Computed values

We ran rev-vdW-DF2 on an ordered monolayer of the sulfonic acid C6H6O3S (R-SO3H → RSO3* + ½ H2, R = phenyl) on (0001) face of bare cobalt (3.17 molecules per nm², 1 per cell) and found that its mean molecule–substrate bond count is 2 per molecule and its average O–Co bond length (molecule–surface) is 1.99 Å. We ran r2SCAN molecular dynamics on the recoil ejection of HfF2 from the surface of monoclinic HfO2 (-111) slab, initially bare and then modified by exchanging O for 2 F (10.7 per nm²) (kick along the outward normal to the group HfF2 as a whole, which has 4 Hf-F bonds to the surface and whose Hf lies 1.63 Å below the highest atom, 1.31 nm² cell at 0 K, one trajectory after a recoil of 10.88 eV, the departing fragment being the kicked atoms with any ligands that hung on them, less any that have broken away) (remark: may be off, as the trajectory didn't conserve energy well) and found that its restoring force on the departing fragment at 16.85 fs is 3.51 eV/Å, its restoring force on the departing fragment at 34.72 fs is 4.38 eV/Å, its restoring force on the departing fragment at 55.72 fs is 4.69 eV/Å, its restoring force on the departing fragment at 82.72 fs is 1.32 eV/Å, its restoring force on the departing fragment at 109.72 fs is 2.93 eV/Å and its restoring force on the departing fragment at 147.46 fs is -2.04 eV/Å. When selenium at the oxygen position in beta-gallium oxide (charge +3, spin 1/2, on the O site with 3 Ga at a mean 1.91 Å, about C1 symmetry, nucleus: Ga with 5 O at 1.89 to 2.03 Å and 1 Se at 2.63 Å, 2.63 Å from the atom with the most spin) is calculated with DD-PBE0 on HSE06 geometries (remark: this charge is never the stable one), the ⁶⁹Ga quadrupolar coupling constant C_Q is -11.1 MHz and the Voronoi spin population of the atom is 0.025 electrons. We ran HSE06 ΔSCF on r2SCAN+rVV10 geometries on a C atom (bonded to H, O and 2 C) of intact adsorbed AlMe2(OiPr) on clean GaAs(110) (coverage 0.74 per nm²) (remark: not checked against measurements) and found that its C 1s binding energy shift relative to C bonded to H, O and 2 C in gas-phase AlMe2(OiPr) is -0.64 eV. When the band of the C-H stretch of CH bonded to two C and Ru (the higher in wavenumber of 2 such; 7 modes per cell) at the reacting site after the step Ru(EtCp)2 → C14H17Ru* + H* (Ru(EtCp)2 dissociates at a C-H bond of an ethyl's CH3) on Ir(111) with 0.25 ML of O in fcc hollows, (2×2) (1.0 nm² cell) is calculated with r2SCAN+rVV10 (remark: such values missed their lab check in r2SCAN+rVV10; the product may have lower forms), the harmonic wavenumber of the lowest mode in the band is 3198 cm^-1 and the highest harmonic frequency in the band is 3228 cm^-1. When the etch step (*Si)Ge(OH)3 + H2O(g) → *SiH + Ge(OH)4(g) (H2O breaking the last Ge-Si back bond; once the site has reacted with 2 H2O) on H-terminated Si0.5Ge0.5(100)-(2×1) with one H per dimer atom (at the Ge that starts bonded to O at 1.78, O at 1.79, O at 1.80 and Si at 2.39 Å, whose 2.39 Å bond breaks, 1.22 nm² cell) is calculated with HSE06-D3(BJ)//r2SCAN+rVV10 with a CCSD(T) cluster correction (remark: not checked against measurements; may include the relief of strain in an etched pit; one random arrangement of the alloy), the ΔE_rxn with reactants and products at infinite separation is 0.00 eV, the final-state energy relative to the separated reactants (products still adsorbed) is -0.52 eV and the desorption energy of the gas-phase product is 0.51 eV. When rhodium at the aluminum position in zinc-blende aluminum phosphide (in the growth that favours it most, with chemical potentials relative to the elements of -1.3 eV for Rh and -1.03 eV for Al) is calculated with r2SCAN with HSE06 band edges + a polaron self-interaction correction (remark: not checked against measurements), the defect formation energy at the valence band maximum (q = +1) is 1.68 eV. When one Ir atom adsorbed on the Pt(111) slab with an applied equibiaxial tensile strain of 1.5% is calculated with r2SCAN+rVV10 (remark: this method missed its lab check on metal adatoms; functionals disagree on its spin; the slab's magnetism may be an artefact), the atomic adsorption energy with respect to the isolated atom (negative means binding) is -5.337 eV. We ran HSE06 on r2SCAN+rVV10 geometries on AlN (wurtzite), Zn content 12.5% and Sn content 12.5% of cation sites (stress-free, one quasi-random Al36Zn6Sn6N48 cell, uniform polarization reversal through the layered hexagonal structure) (remark: not checked against measurements) and found that its ferroelectric switching barrier is 271.4 meV per formula unit. When Cd on Ga's site next to a vacancy of Ga in wurtzite GaN in P63mc (net spin 2 μB at charge +2 and 1 μB at charge +1) is calculated with r2SCAN (remark: the same atoms are lower as another defect; one charge would lose its carrier to a band; such energies were too low in their lab check), the vertical optical emission energy, conduction band to defect, charge +2 before capture is 1.95 eV and the vertical absorption energy for exciting a valence band electron to the defect at charge +2 is 0.42 eV. When the etch step *AlF2 + *O + HF(g) + HF(g) → *AlF2-F + *O-H + HF(g) (HF splitting its H-F bond over AlF2 and O, with a second HF as the proton's relay) on amorphous Al2O3 surface with 7.2 fluorine atoms per square nanometer (at a site with one Al that starts bonded to F at 1.65, F at 1.72, O at 1.79 and O at 1.82 Å, 1.11 nm² cell) is calculated with RPBE//r2SCAN+rVV10 (remark: not checked against measurements; one patch of a glass that a learned potential made; one site of one small amorphous model; the surface is metastable, as it has a lower form), the total adsorption energy of the two co-adsorbed reactants (negative for exothermic adsorption) is -1.22 eV, the ΔE_rxn with reactants and products at infinite separation is 0.21 eV and the final-state energy relative to the separated reactants (products still adsorbed) is -0.22 eV. We ran LAK on r2SCAN geometries on an O atom (bonded to 1 In and 3 Zn; 2.53 Å from the defect) at an O vacancy (charge +2; the missing O was bonded to 2 In and 2 Zn; nearest metals Zn at 2.1 Å, In at 2.2 Å, In at 2.3 Å, Zn at 2.4 Å and Zn at 3.2 Å) in a-InGaZnO (In:Ga:Zn = 5:1:6) (remark: such values missed their lab check; a learned potential made the glass) and found that its oxygen-17 quadrupolar coupling C_Q is 2.01 MHz. When a Zr atom (in C7H11NZr; bonded to N and 5 C, and to 3 O of the surface) of the adsorbed product of the step O-H* + O-Zr(C5H5)(NMe2)2* → (O)2Zr(C5H5)(NMe2)* + HNMe2 (earlier: ZrCp(NMe2)3 binds at O-H and loses NMe2 as HNMe2) on amorphous InGaZnO4 with 6.9 OH per nm² (coverage 0.86 per nm²) is calculated with r2SCAN+rVV10 (remark: one small patch, and a learned potential made the glass; the surface is metastable, as it has a lower form; the product may have lower forms), the Zr–N bond length is 2.42 Å, the min. Zr-C bond distance is 2.53 Å, the length of the longest zirconium–carbon bond is 2.59 Å, the shortest Zr–O bond length to the surface is 1.88 Å, the d_max(Zr–O) to the surface is 2.27 Å and the vertical position with respect to the top non-H surface atom prior to adsorption is 0.6 Å. We ran PBE0-D3(BJ)/SMD//B3LYP-D4 with no outer waters and a literature proton hydration energy on the aqueous equilibrium [Ru(SO4)2(H2O)4]⁻ ⇌ [Ru(SO4)2(OH)(H2O)3]²⁻ + H⁺ (ligand, in any protonation state: sulfate) (remark: the same calculation in ωB97M-V/SMD missed its lab check; the method's mean absolute error on like measurements is 4.1 log units) and found that its acid ionization constant (pK_a) at 25 °C is 4.8. When CF3C(O)CC(CF3)O on η2-CuAl(001) with mixed Al/Cu termination (cell axes ordered b < c < a) is calculated with rev-vdW-DF2, the net charge of the adsorbed species by Bader analysis is -1.96 e, the adsorbate-induced work function change, one adsorbate per 1.48 nm² is 0.68 eV and the highest harmonic vibrational frequency of the adsorbate is 1589 cm^-1. We ran HISS on strontium at the zirconium position in m-zirconia (net spin 0 μB at charge 0 and 1 μB at charge -1, in a metastable form at charge -1) (remark: one charge is never the lowest (negative U); one vibration describes it poorly; such values missed their lab check) and found that its effective phonon frequency ħΩ for charge state 0 in the 0/-1 configuration coordinate diagram is 75 meV, its S_HR in charge state -1, from the geometry of charge state 0 is 97 and its effective phonon frequency ħΩ for charge state -1 in the 0/-1 configuration coordinate diagram is 40 meV. We ran DD-r2SCAN on the hydrogen interstitial in wurtzite beryllium oxide in #186 (net spin 0 μB at charge +1 and 1 μB at charge 0, in a metastable form at charge 0) (remark: one charge is never the lowest (negative U); such values missed their lab check) and found that its PL FWHM (0 K, hole capture, initial charge 0) is 1.24 eV. We ran rev-vdW-DF2//r2SCAN+rVV10 on the reaction N-H* + N-Al(NH2)2* → (N)2Al(NH2)* + NH3 (condensation; following N-H* + AlMe3 → N-AlMe2* + CH4 and then N-AlMe2* + NH3 → N-AlMe(NH2)* + CH4 and then N-AlMe(NH2)* + NH3 → N-Al(NH2)2* + CH4; the grafted Al is bonded to one N and one NH2 of the surface) on AlN(10-10) with NH2 and H coadsorbed on all surface Al and N sites, respectively (one per site) (0.93 nm² cell) (remark: not checked against measurements; may be largely strain) and found that its activation energy is 0.53 eV and its ΔE‡_rev (adsorbed products → TS) is 0.24 eV. When the reaction Rh(EtCp)(cod)* → Rh(cod)* + (EtCp)* on Rh(211) precovered with 11.2 H per nm² (1.78 nm² cell, cod: 1,5-cyclooctadiene) is calculated with rev-vdW-DF2, the d_TS(Rh-C), breaking bond is 3.00 Å, the magnitude of the TS imaginary frequency with the slab atoms held fixed is 20 cm^-1, the q_ads(TS), net Bader charge is 0.27 e and the ΔZPE‡ (forward) is 0.00 eV. When pristine bixbyite Y2O3(111) after O-to-S substitution at 1.5 sites per nm² (1.94 nm² cell) is calculated with r2SCAN+rVV10 (remark: from a provisional projection), the mean ICOHP of the intact Y–O back bonds before modification, for surface Y bonded to 1 S of the added atoms is -3.72 eV and the mean ICOHP of remaining yttrium–oxygen back bonds after the modification at surface Y attached to 1 added S is -3.85 eV. When the third transition state of the Al-As cleavage reaction in the aqueous etching of AlAs by H3PO4 (modeled with the AlCl2(H2O)-AsH2 cluster) (3 further explicit waters, etchant at 1 mol/L, a path on which the metal first binds the new group; at this point: Al-As breaks) is calculated with ωB97M-V/SMD//B3LYP-D4, the Wiberg bond index (WBI) for the Al-As bond to the departing group is 0.12, the net atomic charge of the aluminum centre from intrinsic atomic orbitals is 1.21 e and the IAO partial charge of the leaving arsenic atom is 0.14 e. We ran r2SCAN+rVV10 on the band of the torsion of CH3 bonded to three Mo (one mode per cell) at the reacting site after the step Pt(MeCp)Me3 → Pt(MeCp)Me2* + Me* on bare Mo(110) (1.1 nm² cell) (remark: not checked against measurements; other bonds also changed, which the equation doesn't show; the product may have lower forms) and found that its absolute IR intensity A per cell (E-field perpendicular to the surface) is 0.0 km/mol. When HCHO on Ru(0001) precovered with 1.3 ethylbenzene molecules per nm² (1.59 nm² cell, PhEt: ethylbenzene) is calculated with rev-vdW-DF2 (remark: this method missed its lab check on clean surfaces; the clean surface's cell may differ in width), the shift in adsorption energy vs. the clean surface (positive if weaker) is -0.10 eV. We ran PBEsol on HSE06 geometries on an oxygen vacancy defect paired with lanthanum at the zirconium position in zircon (ZrSiO4) (charge 0, spin 1/2, about Cs symmetry, nucleus: Zr with 8 O at 2.10 to 2.28 Å, 3.64 Å from the atom with the most spin) (remark: this charge is never the stable one) and found that its ⁹¹Zr quadrupole coupling constant C_Q is 24.5 MHz and its Voronoi spin population of the atom is 0.013 electrons.